DFT results

[BEEF-vdW on rescaled rev-vdW-DF2 geometries] subsurface interstitial F under the Si-terminated ZrSi2(021) surface, axes c < a < b, the most weakly bound atom of an adsorbed layer of 4.9 F atoms/nm² (3 per cell), with the others left on the surface, most stable site up to 2.58 Å deep (remark: the same calculation in rev-vdW-DF2 missed its lab check on pure metals; metastable, as a structure with another adatom moved lies lower): energy relative to the adsorbed state F* = 2.91 eV
[RPBE on rescaled rev-vdW-DF2 geometries] interstitial fluorine just below the Ni/Si-terminated (010) surface of NiSi, lattice parameters b < a < c, adsorbed F at 5.2 atoms/nm² (3 per cell), the weakest-bound one placed in its lowest-energy site up to 2.15 Å deep, others left on the surface (remark: the same calculation in rev-vdW-DF2 missed its lab check on pure metals; a host atom moved far off its site; metastable, as a structure with a displaced host atom lies lower): energy relative to the adsorbed state F* = 3.92 eV
[rev-vdW-DF2] subsurface interstitial F under the Si-terminated Mo3Si(110) surface, the most weakly bound atom of an adsorbed layer of 4.4 F atoms/nm² (3 per cell), with the others left on the surface, most stable site up to 2.15 Å deep (remark: this method missed its lab check on pure metals): energy relative to the adsorbed state F* = 4.98 eV
[RPBE on rescaled rev-vdW-DF2 geometries] interstitial fluorine just below the Al/Co-terminated (110) surface of CoAl, fluorine overlayer of 4.4 atoms/nm² (3 per cell), most loosely bound atom at its most stable interstitial site 2.15–4.3 Å deep, others left adsorbed (remark: the same calculation in rev-vdW-DF2 missed its lab check on pure metals; metastable, as a structure with a displaced host atom lies over 1 eV lower): energy relative to the adsorbed state F* = 4.57 eV
[rev-vdW-DF2] interstitial fluorine beneath the stepped Rh(211) surface, fluorine overlayer of 5.6 atoms/nm² (4 per cell), most loosely bound atom at its most stable interstitial site 2.15–4.3 Å deep, others left adsorbed (remark: this method missed its lab check on pure metals): energy relative to the adsorbed state F* = 4.74 eV
[rev-vdW-DF2] subsurface interstitial F under the N-terminated ε-TaN(10-11) surface, fluorine overlayer of 4.8 atoms/nm² (4 per cell), most loosely bound atom at its most stable interstitial site 2.15–4.3 Å deep, others left adsorbed (remark: this method missed its lab check on pure metals): energy relative to the adsorbed state F* = 3.29 eV
[RPBE on rescaled rev-vdW-DF2 geometries] interstitial F in the subsurface region of the Ru/Si-terminated CsCl-type RuSi(110) surface, F coverage 9.6 atoms/nm² (7 per cell), most weakly bound atom at its most stable subsurface site within 2.15 Å of the surface, the rest staying adsorbed (remark: the same calculation in rev-vdW-DF2 missed its lab check on pure metals; a host atom moved far off its site; metastable, as a structure with a displaced host atom lies over 1 eV lower; reference state: metastable, as a structure with another adatom moved lies lower): energy relative to the adsorbed state F* = 3.69 eV